Calculated properties

Q: What does DFT-r2SCAN give for Y4PS3 [Cmmm]?
A: The minimum yttrium–phosphorus bond distance d_min is 2.73 angstrom and the minimum yttrium–sulfur bond distance d_min is 2.79 angstrom.